Computed values

B at the Σ7 (321)[-111] symmetric tilt grain boundary in bcc Mo, solute at its minimum-energy site, area per solute 0.93 nm² / r²SCAN / shortest B-Mo distance from the solute 2.15 Å / Bader charge of the B solute -1.05 e / Voronoi volume of the B solute 11.7 Å³